Calculated properties

Calculations on the reaction CHCO* → CHC* + O* on Ru(10-11) with harmonic transition-state theory on r2SCAN+rVV10//rev-vdW-DF2 (remark: the same calculation in rev-vdW-DF2 missed its lab check on barriers) yield a log10 of the forward rate coefficient in s⁻¹ at 200 °C of 3.8, a log10 of the forward rate coefficient in s⁻¹ at 300 °C of 5.4, a log10 of the forward rate coefficient in s⁻¹ at 400 °C of 6.5 and a log10 kb (s⁻¹ per site, unit coverages) at 300 °C of -3.6. With harmonic transition-state theory on rev-vdW-DF2, we obtain for the dissociation step *MoO(CH3) → *MoO + *CH3 on the (110) facet of Mo (remark: this method missed its lab check on barriers) a log10 of the forward rate coefficient in s⁻¹ at 200 °C of 9.0, a log10 of the forward rate coefficient in s⁻¹ at 300 °C of 9.7, a log10 of the forward rate coefficient in s⁻¹ at 400 °C of 10.1 and a log10 kb (s⁻¹ per site, unit coverages) at 300 °C of 10.1. With harmonic transition-state theory on optB88-vdW//rev-vdW-DF2, we obtain for the F-transfer step from adsorbed RhF3 to the Rh(111) surface, RhF3* → RhF2* + F* (remark: the same calculation in rev-vdW-DF2 missed its lab check on barriers; the saddle is mainly another motion than the bond's breaking) a log10 of the forward rate coefficient in s⁻¹ at 200 °C of 7.8, a log10 of the forward rate coefficient in s⁻¹ at 300 °C of 8.6, a log10 of the forward rate coefficient in s⁻¹ at 400 °C of 9.2 and a log10 kb (s⁻¹ per site, unit coverages) at 300 °C of 7.8.